DFT results

VCd3 [Pm-3m] / LDA (remark: doubtful: it includes the strain energy of another functional's geometry) / formation energy from the elements 0.33 eV/atom
monoclinic CdMnSe2 [Cm] / r²SCAN / lattice parameter a 7.324 Å / b-axis lattice constant 4.260 Å / cell parameter along the c axis 7.343 Å / crystallographic density Dx 5.000 g/cm³ / mean nearest-neighbour distance 2.566 Å / conventional unit cell angle β 109.4 °
MoPt4 [R-3m] / HSE / formation energy from the elements -0.16 eV/atom
CoAlCl6 [C2/m] / rev-vdW-DF2 / formation energy from the elements -1.26 eV/atom
orthorhombic AgAlS2 [Aem2] / HSE (remark: doubtful: it includes the strain energy of another functional's geometry) / energy difference ΔE with respect to the I-42d ordered configuration 73.21 meV per atom
MgTaCo4Ga2 [P4/mmm], +2.25% uniaxial strain along [110], other dimensions held / OFR2 / magnetic moment per atom 0.17 Bohr magnetons per atom
GeSe [P63/mmc], +1.2% biaxial strain in the (10-10) plane / HISS / DOS within ~0.2 eV of EF 0.032 states/eV per atom / energy difference ΔE with respect to the unstrained lattice 2.174 meV per atom / mean in-plane stress σ∥ (positive = tensile) 1.301 GPa
trigonal Ba2PbS3 [P-3m1], P3m1 order with 17% unlike pairs / GGA-PBEsol / total energy minus that of the P-3m1 configuration in which 33% of pairs are unlike 0.633 meV per atom
cubic Ru2FeAl [Fm-3m] / HSE (remark: not the ground state; doubtful: it includes the strain energy of another functional's geometry) / formation energy from the elements -0.48 eV/atom
MgVRh2 [Fm-3m] / r²SCAN / DOS within ~0.2 eV of EF 0.967 states/eV per atom / average band velocity magnitude at EF 1.979 10⁵ m/s / near-EF spin polarization 82.58 % / Voigt–Reuss–Hill shear modulus 33.29 GPa / Young's modulus (Voigt–Reuss–Hill average) 94.20 GPa / second-order elastic constant C11 202.0 GPa
trigonal InNiGaF6 [P312] / GGA-PBEsol / magnetic moment per atom 0.22 Bohr magnetons per atom
orthorhombic Zr3Ge4 [Cmcm], +2% biaxial strain in the (100) plane / PET-MAD-S 1.6 (machine-learned potential) / mean atomic volume 19.2 Å³ per atom